Ca1 Cs1 F2 H1 (#123), Cs-site Sr, site fraction 1/8 by PBEsol (remark: doubtful: the moment doesn't fit the electron count, so bands are partly filled on this k-mesh) → net spin moment of the cell 0.844 μB, largest spin moment on one atom 0.047 μB
Pd2 Sc1 Ti1 (#123), neutral Sc vacancy, 32-atom cell, μ_i = μ_i(pure element) by vdW-DF3-opt2 (remark: doubtful: it includes the strain energy of another functional's geometry) → formation energy 1.80 eV
Ti2NbAl3 (P-3m1), (11-20) surface, 9.0 Å film by BEEF-vdW (remark: doubtful: it includes the strain energy of another functional's geometry) → surface energy 1.72 J/m²
Hf6 In2 Pd1 (#189) by HSE06 → density of states within about 0.4 eV of the Fermi level 0.650 states/eV per atom
Hg1 Li2 Se4 Si1 (#121), neutral Li vacancy, supercell of 32 atoms by PBEsol (remark: doubtful) → net spin moment of the cell 0.311 μB, largest spin moment on one atom 0.032 μB
Ta1 V5 W4 (#123), (110) slab, 8.7 Å thick layer by HSE06 → density of states within about 0.2 eV of the Fermi level 0.662 states/eV per atom
C3 Si4 Sn3 (#1), C-site B (site 3 of 3), site fraction 1/9 by r²SCAN → lattice constant a 3.404 Å, lattice constant b 5.130 Å, lattice constant c 10.07 Å, mean distance from the doped site to its 2 nearest neighbours 2.043 Å, change in volume per atom 1.938 %
V4Mo (R-3m), (0001) surface, 13.0 Å film by HSE06 → work function 3.87 eV
Ti4Mn4VFe3Al4 (P-43m) by PBEsol (remark: doubtful: two programs disagree under PBEsol) → extinction coefficient at 589 nm 3.100, extinction coefficient at 193 nm 1.711
TaMn, (110) film, about 13 Å thick, with Fe for the outermost Mn by r²SCAN → work function 4.72 eV
Pb7S2Se2Te3 (P-1), (110) surface, 8.5 Å film by HISS+SOC (remark: doubtful: it includes the strain energy of another functional's geometry) → surface energy 0.23 J/m²
Ge4 Ir3 Pt1 (#6), Ge-site Sb (next to 4 Ir and 2 Pt), site fraction 1/16 by BEEF-vdW → density of states within about 0.4 eV of the Fermi level 0.311 states/eV per atom